{"formula": "B2 IrAl", "sg": "Pm-3m", "case": "Fe atom occupying an Al lattice site, on 1 of 16 sublattice sites", "xc": "RPBE", "remark": "doubtful", "DOS within ~0.4 eV of E_F [states/eV per atom]": 0.282, "spin polarization ratio near the Fermi energy [%]": -24.98}
{"formula": "fluorite-type cobalt disilicide", "case": "neutral Co vacancy, simulation box of 24 atoms", "xc": "PBE", "DOS within ~0.4 eV of E_F [states/eV per atom]": 0.356}
{"formula": "lautite (CuAsS)", "sg": "Pnma", "case": "neutral S vacancy, 24-atom cell", "xc": "LDA", "DOS within ~0.4 eV of E_F [states/eV per atom]": 0.112}
{"formula": "Mo6IrPt", "sg": "Pm-3", "xc": "AM05", "DOS within ~0.4 eV of E_F [states/eV per atom]": 1.095}
{"formula": "LaBi3Se4", "sg": "Pm-3m", "xc": "PBE", "DOS within ~0.4 eV of E_F [states/eV per atom]": 0.700, "second-order elastic constant C11 [GPa]": 97.14, "second-order elastic constant C12 [GPa]": 33.53, "second-order elastic constant C44 [GPa]": -5.95, "largest normal-mode wavenumber at the simulation cell's Brillouin-zone center [cm^-1]": 124.6}
{"formula": "Nb2Ti2CN3", "sg": "Cmmm", "case": "neutral N vacancy (next to 2 Nb and 4 Ti), simulation box of 32 atoms", "xc": "r2SCAN", "DOS within ~0.4 eV of E_F [states/eV per atom]": 0.358}
{"formula": "SnGe5Si2", "sg": "P3m1", "case": "Tl substituting for Sn, 1 in 4", "xc": "PBE", "DOS within ~0.4 eV of E_F [states/eV per atom]": 0.102}
{"formula": "ZrTiN", "sg": "Pmn21", "case": "neutral Ti vacancy, simulation box of 24 atoms", "xc": "r2SCAN+rVV10", "DOS within ~0.4 eV of E_F [states/eV per atom]": 0.571}
{"formula": "BeGeAs2", "sg": "R3m", "case": "Te atom occupying an As lattice site (next to 1 Be and 3 Ge), on 1 of 14 sublattice sites", "xc": "PBE+D3", "DOS within ~0.4 eV of E_F [states/eV per atom]": 0.118}
{"formula": "CoNi3Si8", "sg": "Pm-3m", "xc": "SCAN", "DOS within ~0.4 eV of E_F [states/eV per atom]": 0.186}
{"formula": "CoPtNi", "sg": "P4/nmm", "case": "Pd atom occupying a Pt lattice site, doped with 25% palladium", "xc": "PBE", "DOS within ~0.4 eV of E_F [states/eV per atom]": 1.225, "spin polarization ratio near the Fermi energy [%]": -54.08, "total spin moment per cell [μ_B]": 10.76, "largest local spin magnetic moment μ_spin [μ_B]": 1.825}
{"formula": "TaNbCN", "sg": "R3m", "case": "neutral C vacancy, simulation box of 28 atoms", "xc": "PBEsol", "DOS within ~0.4 eV of E_F [states/eV per atom]": 0.345}
{"formula": "Pd4Sb4TeSe3", "sg": "R3", "xc": "r2SCAN", "DOS within ~0.4 eV of E_F [states/eV per atom]": 0.399, "mixing energy relative to PdSbSe and PdSbTe in the P213 structure [meV per atom]": 9.500}
{"formula": "Hf4CN3", "sg": "R-3m", "case": "neutral Hf vacancy (next to 3 C and 3 N), simulation box of 32 atoms", "xc": "SCAN", "DOS within ~0.4 eV of E_F [states/eV per atom]": 0.227}
{"formula": "dicobalt boride (Co2B)", "sg": "I4/mcm", "case": "C atom occupying a B lattice site, doped with 12.5% carbon", "xc": "PBEsol", "DOS within ~0.4 eV of E_F [states/eV per atom]": 1.049, "spin polarization ratio near the Fermi energy [%]": -50.20, "total spin moment per cell [μ_B]": 15.95, "largest local spin magnetic moment μ_spin [μ_B]": 1.073}
{"formula": "Ta3Nb3CP5", "sg": "R32", "xc": "PBE", "DOS within ~0.4 eV of E_F [states/eV per atom]": 0.517}
{"formula": "Li2Ga2SiGe", "sg": "P-4m2", "case": "neutral antisite Ga on the Si sublattice, simulation box of 24 atoms", "xc": "optB88-vdW", "DOS within ~0.4 eV of E_F [states/eV per atom]": 0.105}
{"formula": "GdYSb2", "sg": "R-3m", "case": "neutral Gd-on-Y antisite, 28-atom cell", "xc": "PBE", "DOS within ~0.4 eV of E_F [states/eV per atom]": 0.356, "spin polarization ratio near the Fermi energy [%]": -47.13, "total spin moment per cell [μ_B]": 55.94, "largest local spin magnetic moment μ_spin [μ_B]": 6.958}
{"formula": "CrMo3C2N2", "sg": "P-3m1", "case": "S atom occupying a N lattice site, on 1 of 8 sublattice sites", "xc": "r2SCAN", "remark": "doubtful", "DOS within ~0.4 eV of E_F [states/eV per atom]": 0.359}
{"formula": "TiVO4", "sg": "P1", "xc": "r2SCAN", "DOS within ~0.4 eV of E_F [states/eV per atom]": 0.278, "spin polarization ratio near the Fermi energy [%]": 99.30, "largest local spin magnetic moment μ_spin [μ_B]": 0.787}
{"formula": "ordered Cs0.5Rb0.5", "sg": "P4/mmm", "case": "neutral Cs vacancy, simulation box of 32 atoms", "xc": "LDA", "DOS within ~0.4 eV of E_F [states/eV per atom]": 0.958}
{"formula": "Co2NiSi6", "sg": "C2/m", "case": "neutral O interstitial defect, simulation box of 36 atoms", "xc": "r2SCAN", "DOS within ~0.4 eV of E_F [states/eV per atom]": 0.193}
{"formula": "SnSi3C2Ge2", "sg": "P3m1", "xc": "LDA", "DOS within ~0.4 eV of E_F [states/eV per atom]": 0.113}
{"formula": "Ti3Co2NiSi2Ge", "sg": "Pm", "xc": "vdW-DF-cx", "DOS within ~0.4 eV of E_F [states/eV per atom]": 0.787}
{"formula": "B2 PdCu", "xc": "r2SCAN", "DOS within ~0.4 eV of E_F [states/eV per atom]": 0.585}
{"formula": "zirconium diarsenide (ZrAs2)", "sg": "Pnma", "case": "Bi atom occupying an As lattice site (7-fold site), on 1 of 16 sublattice sites", "xc": "WC", "DOS within ~0.4 eV of E_F [states/eV per atom]": 0.213}
{"formula": "TiSSe", "case": "neutral S vacancy in a sheet, simulation box of 36 atoms", "xc": "PBE", "remark": "doubtful", "DOS within ~0.4 eV of E_F [states/eV per atom]": 0.315, "spin polarization ratio near the Fermi energy [%]": 9.24, "total spin moment per cell [μ_B]": 0.823}
{"formula": "CsCl-type SrCd", "case": "Zr atom occupying a Sr lattice site, doped with 12.5% zirconium", "xc": "revTPSS", "DOS within ~0.4 eV of E_F [states/eV per atom]": 0.730}
{"formula": "C54 titanium disilicide", "sg": "Fddd", "case": "Sb atom occupying a Si lattice site, +2.4% equibiaxial strain parallel to (001), Sb doping level 4.17%", "xc": "PBE", "DOS within ~0.4 eV of E_F [states/eV per atom]": 0.352}
{"formula": "NbMo2SnS8", "sg": "P-6m2", "xc": "PBE", "DOS within ~0.4 eV of E_F [states/eV per atom]": 0.243}
{"formula": "TiTaAl4", "sg": "Amm2", "case": "neutral Al vacancy (site 2 of 4), simulation box of 36 atoms", "xc": "r2SCAN", "DOS within ~0.4 eV of E_F [states/eV per atom]": 0.409}
{"formula": "hexagonal yttrium disilicide", "xc": "PBEsol", "DOS within ~0.4 eV of E_F [states/eV per atom]": 0.520}